Computed values

Compound & Space group & Functional & Remark & Result \\
\hline
orthorhombic GeClF & P212121, No. 19 & r²SCAN+rVV10 & - & ρ 3.39 g/cm^3; signed distance to the hull of all other phases (positive above) 14 meV per atom; cohesive energy (E_coh) 3.67 eV/atom \\
Nb6PbSb & Pm-3 & PBEsol with the coupling to phonons & - & γ 48.12 mJ/(mol K²) \\
tetragonal La3LuSb2 & P-4m2, No. 115 & r2SCAN & the magnetic order is undecided & magnetic moment per atom 0.02 Bohr magnetons per atom \\
hexagonal SnTaSe2 & P-6m2, No. 187 & r2SCAN & - & enthalpy of formation -0.68 eV/atom \\
monoclinic MgSbSe2I & C2/m, No. 12 & r²SCAN+rVV10 & - & ρ 5.19 g/cm^3; signed distance to the hull of all other phases (positive above) -14 meV per atom; cohesive energy (E_coh) 3.12 eV/atom \\
tetragonal Na2PdCl4 & P4/mmm, No. 123 & r²SCAN+rVV10 & - & calculated VBM–CBM gap 1.18 eV \\
trigonal Tm2ZnGa3 & P3m1, No. 156 & r2SCAN & 4f moments left out & magnetic moment per atom 0.00 Bohr magnetons per atom \\
Ca4NiCd & F-43m & r2SCAN & - & magnetic moment per atom 0.00 Bohr magnetons per atom \\